1. F-Si(100) surface (2×1, 1 F on each dimer atom), etch step (*Si)2(*SiF)SiF + Cl2(g) → (*Si)2SiClF + *SiClF (Cl2 breaking the Si-Si dimer bond), periodic slab with a lateral area of 1.18 nm²: r2SCAN+rVV10 (remark: this method missed its lab check on barriers; a lower path may exist; for an etchant aimed at that atom, though a free one may go elsewhere) activation barrier relative to the adsorbed reactants 0.34 eV, TS energy relative to isolated reactants 0.11 eV, largest energy rise from any state to a later one on the reaction profile (overall barrier) 0.34 eV
2. exchange reaction SiHCl3(g) + In(CH3)3(g) → SiHCl2CH3(g) + In(CH3)2Cl(g): CCSD(T)//ωB97X-D3(BJ) (remark: not checked against measurements) enthalpy of reaction at 298 K -80.9 kJ/mol
3. polar orthorhombic (Pca21) Hf0.5Zr0.5O2 with Sc on 6.25% of the cation sites and H on 3.12% of the anion sites, stress-free, one quasi-random Hf15Zr15Sc2O62H2 cell, single domain, axis 1 the long one and 3 along the polarization as counted from fluorite: GGA-PBEsol (remark: not checked against measurements) C11 370 GPa, C22 376 GPa, C33 373 GPa, C23 126 GPa, C13 114 GPa, C12 145 GPa
4. O vacancy with added OH near the interface of nitrided SiO2 on the polar faces of 4H-SiC, 0.9 Å past interface 1 into nitrided amorphous SiO2 on the 4H-SiC(0001) Si face: HSE (remark: one site in one model; a lower structure may be missing; this method missed its lab check) ε(+1/-1) − E_VBM, 4H-SiC 3.05 eV
5. 3C-SiC (F-43m), Be on Si's site, net spin 1 μB at charge -1 and 0 μB at charge -2: r²SCAN (remark: such barriers missed their lab check, and real ones can be far lower) classical e⁻ capture barrier (CCD curve crossing, q_initial = -1) 0.01 eV
6. t-phase ZrO2 (space group P42/nmc) with 12.5 cation% Ti, Zr28Ti4O64 SQS supercell, one configuration, matched to the polar phase's (111) plane at -2% biaxial strain, own lowest-energy orientation: HSE06 on r2SCAN+rVV10 geometries (remark: the same calculation in r2SCAN+rVV10 missed its lab check; the tetragonal cell is distorted, and is tetragonal only on average) energy difference from the polar Pca2_1 film, E − E_film(Pca2_1) -23.2 meV per formula unit
7. rupture of the Si–Cl bond of the post-halogen-etch silicon model cluster Si(SiH3)3–Cl by HF(aq), without additional explicit water molecules, etchant 1 mol L⁻¹, direct path (no adduct): ωB97M-V/C-PCM//B3LYP-D4 (remark: this method missed its lab check; the change with temperature is unreliable) log10 of the pseudo-first-order Eyring rate constant per bond in s⁻¹ at 80 °C and 1 mol/L etchant -10.5
8. (11-20)-oriented α-AlF3, ligand transfer F* + Hacac → acac* + HF, which hands acac to a top Al atom (originally bonded to 5 F), lateral cell area of 1.39 nm²: RPBE//r2SCAN+rVV10 (remark: not checked against measurements) adsorption energy of the reactant in the initial state, negative when bound -0.96 eV, energy of the adsorbed product state with respect to the separated reactants -0.89 eV, reaction energy ΔE = E(separated products) − E(separated reactants), lowest-energy surface structure found -0.62 eV
9. Ga2O3 in the amorphous phase, O atom (bonded to 3 Ga; 1.63 Å from the defect) at interstitial H (charge -1; as a hydroxyl; nearest metals Ga at 2.4 Å, Ga at 2.6 Å, Ga at 2.6 Å, Ga at 2.7 Å and Ga at 2.8 Å): r²SCAN (remark: not checked against measurements; a learned potential made the glass; metals trap two of the electrons; includes a lasting rearrangement of the glass; without the cell's charged background, about 0.2 eV higher per unit of positive charge; with the core hole its sign may differ) O 1s XPS binding energy shift (initial-state approximation) referenced to the mean of all O sites in the defect-free film 0.10 eV, initial-state O 1s core-level binding energy shift relative to the same atom in the defect-free structure 0.22 eV
10. hydroxylated α-Al2O3(0001), with 15.3 bridging OH per nm², reaction O-H* + (O)2SiH(NMe2)* → (O)3SiH* + HNMe2 (later ligand exchange; following O-H* + SiH(NMe2)3 → O-SiH(NMe2)2* + HNMe2 and then O-H* + O-SiH(NMe2)2* → (O)2SiH(NMe2)* + HNMe2; the grafted Si is bonded to two O of the surface), 1.37 nm² cell: r2SCAN+rVV10 TS bond length of the new H-N bond 1.07 Å, TS bond length of the new Si-O bond 2.29 Å, TS bond length of the scissile O-H bond 1.59 Å, TS bond length of the scissile Si-N bond 1.88 Å
11. isolated Sb adatom at the A-type step (square microfacet) of Ni(111): transition-state theory on r2SCAN+rVV10 with RPBE's prefactor (remark: this method missed its lab check on barriers; the prefactor is assumed, and may be tenfold off) rate constant k(25 °C) per path for descent of the step by the exchange mechanism 860000 s⁻¹, rate constant k(100 °C) per path for descent of the step by the exchange mechanism 1.6e+07 s⁻¹, rate constant k(250 °C) per path for descent of the step by the exchange mechanism 4.3e+08 s⁻¹, rate constant k(400 °C) per path for descent of the step by the exchange mechanism 2.7e+09 s⁻¹
12. alpha-quartz GeO2 (P3121), N on O's site next to interstitial H, charge 0, C1 symmetry, local vibrational mode: the 3rd highest of 3, a bend or wag of H across its bond to N, in a phonon gap: HSE06 at r2SCAN's lattice (remark: its lab check passed, but had no case like this) harmonic wavenumber ν̃ 681 cm-1
13. gas-phase dissociation Ru(NH2)(hfac)(CO)2⁻ → Ru(NH2)(CO)2⁻ + hfac, hfac: hexafluoroacetylacetonato: ωB97M-V//ωB97X-D3(BJ) (remark: not checked against measurements) ΔE_diss(0 K) 3.77 eV
14. wurtzite ZnO, N-Ag pair (N_O–Ag_Zn), charge +2, spin 1, about Cs symmetry, nucleus: Zn with 3 O at 1.91 to 1.93 Å and 1 N at 2.05 Å, 2.05 Å from the atom with the most spin: HSE ⁶⁷Zn quadrupolar coupling constant CQ 35.3 MHz, nuclear quadrupole coupling asymmetry η 0.03, Voronoi spin population of the atom 0.048 electrons, net s-electron spin within the atom's projector augmented-wave sphere 0.004 electrons, p-orbital spin population in the atom's PAW sphere 0.022 electrons, d-orbital spin population in the atom's PAW sphere 0.022 electrons
15. the gas-phase ion-pair formation e⁻ + Co(CO)2(NO)(NH3) → Co(CO)2(NH3)⁺ + NO⁻ + e⁻: CCSD(T)//ωB97X-D3(BJ) (remark: not checked against measurements; some of this molecule's thresholds have a large triples correction) thermochemical onset at 0 K 8.19 eV
16. gaseous YCl3(NMe3)⁺, doublet, in loosely held pieces, cation of: trichloro(trimethylamine)yttrium: ωB97X-D3(BJ) distance between the closest pair of yttrium and chlorine atoms 2.420 Å, Y–N distance 4.102 Å
17. reaction Ti(CH3)Cl3* → TiCl3* + CH3* on Al-terminated γ-TiAl(110) precovered with 17.5 Al per nm², simulation cell of 1.37 nm² in the surface plane: harmonic transition-state theory on optB88-vdW//rev-vdW-DF2 (remark: the same calculation in rev-vdW-DF2 missed its lab check on clean surfaces' barriers; the path may rise further; only an estimate, as no saddle converged; may be too fast, as any rise to the separated fragments isn't counted) log₁₀ of the forward rate constant kf (s⁻¹) at 200 °C 11.4, log₁₀ of the forward rate constant kf (s⁻¹) at 300 °C 11.6, log₁₀ of the forward rate constant kf (s⁻¹) at 400 °C 11.7, log10 of the reaction probability per incident gas molecule at 300 °C -0.2
18. β-Si3N4, vacancy-Ti pair (Va_N–Ti_Si), N site with Si coordination number 3 and average bond distance 1.73 Å, supercell moment 0 μB for charge +3, 1 μB for charge +2, metastable atomic arrangement for charge +2: HISS (remark: it has rearranged away from the named sites; one charge is never the lowest (negative U); such barriers missed their lab check, and real ones can be far lower) classical barrier for hole capture at charge state +2 (configuration-coordinate diagram) 0.15 eV, non-radiative hole-capture barrier by Marcus theory, starting from charge state +2 0.15 eV
19. Hf0.5Zr0.5O2 on SiO2/Si(001), O atom (bonded to 2 Hf at 1.97 to 2.31 Å and 1 Zr at 2.16 Å; 3.5 Å from the defect's centre; 2.3 Å into the amorphous Hf0.5Zr0.5O2 from the SiO2/Hf0.5Zr0.5O2 interface nearest the channel's lower face) at interstitial H (charge -1; 4.4 Å into the amorphous Hf0.5Zr0.5O2 from the SiO2/Hf0.5Zr0.5O2 interface nearest the channel's lower face) in a stack: r2SCAN ΔSCF on HSE06 geometries (remark: atoms' shifts narrowly missed their lab check; one small model of the interface; includes a wider rearrangement of the stack; includes this model's interface dipole; not converged with the cell's size) O 1s core-electron binding energy (CEBE) minus its mean inside the amorphous SiO2 on the channel's top face without the defect -2.05 eV
20. baddeleyite (ZrO2), F-Nb pair (F_i–Nb_Zr), charge -1, spin 1/2, about C1 symmetry, nucleus: Zr with 7 O at 2.04 to 2.30 Å, 3.8 Å from the atom with the most spin: HSE (remark: hardly checked against measurements for such a metal; the isotropic part is numerically unsure by about 3 MHz; the isotropic part lacks core polarization) ⁹¹Zr Fermi contact term A_iso -6.92 MHz
21. amorphous gallium zinc oxide with an atomic Ga:Zn ratio of 1:1, O atom (bonded to 1 Ga and 3 Zn; to 1 Ga and 2 Zn without the defect; 2.84 Å from the defect) at interstitial H (charge -1; as H on metal; nearest metals Zn at 1.6 Å, Ga at 2.1 Å, Ga at 2.4 Å, Zn at 3.0 Å and Zn at 3.1 Å): r²SCAN (remark: not checked against measurements; a learned potential made the glass; usually not the lowest form at this charge; without the cell's charged background, about 0.2 eV higher per unit of positive charge; with the core hole its sign may differ) O 1s XPS binding energy shift (initial-state approximation) referenced to the mean of all O sites in the defect-free film -0.35 eV, initial-state O 1s core-level binding energy shift relative to the same atom in the defect-free structure 0.18 eV
22. bare Mo(110), band of the rock of CH3 bonded to N (mixed with the wag of CH2 bonded to two Mo and N; 2 modes per cell) at the reacting site after the step NMe2* → MeN=CH2* + H* (earlier: NMe2 is adsorbed alone), 1.1 nm² cell: r2SCAN+rVV10 (remark: such values missed their lab check in r2SCAN+rVV10; the product may have lower forms) harmonic vibrational frequency (intensity-weighted average) 1106 cm-1, harmonic frequency with H replaced by D 866 cm-1
23. trivalent Ge center back-bonded to two Ge atoms and one O atom near the Ge(001)/GeO2 interface, 0.9 Å into the Ge from interface 1, total charge 0, reaction: Ge• + HF → Ge-F + H: r2SCAN+rVV10 (remark: one path at one site in one model; an end point may not be fully relaxed; the path dips below its start; not checked against measurements) energy of the initial state with respect to the neutral dangling bond plus free HF -0.32 eV
24. pristine bixbyite-type Y2O3(111), surface O atom (bonded to H and 3 Y; 0.2 Å above the adsorbate-free surface's top heavy atom) beside reacted acetylacetone (enol) (split into C5H7O2 (on Y) and H (on O)), coverage = 0.52/nm2: r2SCAN+rVV10 (remark: other products may be lower) bond distance R(O–H) 0.96 Å, shortest O–Y bond length 2.39 Å, distance from O to its farthest bonded Y neighbor 2.41 Å
25. amorphous indium gallium oxide with an atomic In:Ga ratio of 1:2, O atom (bonded to 2 In and 2 Ga; 3.16 Å from the defect) at an O vacancy (charge 0; the missing O was bonded to 3 Ga; nearest metals Ga at 1.4 Å, Ga at 1.6 Å, Ga at 2.3 Å, In at 3.2 Å and In at 3.7 Å): r²SCAN (remark: not checked against measurements; a learned potential made the glass; includes a lasting rearrangement of the glass; with the core hole its sign may differ) O 1s XPS binding energy shift (initial-state approximation) referenced to the mean of all O sites in the defect-free film 0.82 eV, initial-state O 1s core-level binding energy shift relative to the same atom in the defect-free structure -0.09 eV
26. amorphous indium zinc oxide with an atomic In:Zn ratio of 1:3, O atom (bonded to 1 In and 3 Zn; 2.17 Å from the defect) at an O vacancy holding two H (charge +2; as one H on metal and a hydroxyl; the missing O was bonded to 1 In and 3 Zn; nearest metals In at 1.9 Å, Zn at 2.2 Å, Zn at 2.2 Å, Zn at 2.3 Å and In at 3.3 Å): r²SCAN (remark: not checked against measurements; a learned potential made the glass; without the cell's charged background, about 0.2 eV higher per unit of positive charge; with the core hole its sign may differ) O 1s XPS binding energy shift (initial-state approximation) referenced to the mean of all O sites in the defect-free film -0.04 eV, initial-state O 1s core-level binding energy shift relative to the same atom in the defect-free structure 0.54 eV
27. ferroelectric LiNbO3 (R3c), Gd on Li's site: HSE (remark: the host's gap is unsure; 4f levels left out) E(+2/+1) - E_VBM 4.51 eV, E_CBM - E(+2/+1) 0.62 eV
28. amorphous Ga-Zn oxide (Ga:Zn = 1:2), O atom (bonded to 1 Ga and 2 Zn; 1.89 Å from the defect) at interstitial H (charge +1; as a hydroxyl; nearest metals Ga at 2.5 Å, Zn at 2.5 Å, Zn at 2.8 Å, Ga at 3.0 Å and Zn at 3.3 Å): HSE06 on r2SCAN geometries (remark: such values missed their lab check; a learned potential made the glass; includes a lasting rearrangement of the glass) ¹⁷O QCC (C_Q) 4.02 MHz
29. gas-phase reaction Pt(CH3O)2F4 + CH3OH → Pt(CH3O)3F3 + HF: ωB97M-V//ωB97X-D3(BJ) (remark: this method missed its lab check on activation energies; strong spin-orbit coupling is left out) enthalpy of activation at 298 K (triplet pathway, from separated reactants) 49.0 kJ/mol
30. Cl substituting for Al at the Σ3 (112)[1-10] symmetric tilt grain boundary in L12 Al3Sc, 1.22 solute atoms per nm²: r2SCAN + Landauer transport (remark: this method missed its lab check on pure metals' clean boundaries; may not be converged) change in specific resistance relative to the clean grain boundary 0.18 fΩ m², AR 1.96 fΩ m², average probability of electron reflection 52.4 %, conductance per area from the Landauer formula 0.2675 ×10¹⁵ S/m²
31. aqueous-phase hydrolysis of the Ge-Si linkage by water in the Ge(SiH3)(OH)2-SiH3 cluster representing SiGe, +2 explicit H2O, pure H2O, direct, no adduct, not the lowest path found: PBE0-D3(BJ)/SMD//B3LYP-D4 (remark: this method missed its lab check; ωB97M-V's barriers for Ge and SiGe are far above those from measured etch rates) overall free-energy barrier ΔG‡ (25 °C, largest climb from the reactants or any earlier minimum) 156.7 kJ/mol
32. the gas-phase ligand exchange WO2Cl2 + GeH4 → WH(O)2Cl + GeH3Cl: r2SCAN-D4//ωB97X-D3(BJ) (remark: not checked against measurements) singlet TS enthalpy relative to isolated reactants (T = 298 K) 117.7 kJ/mol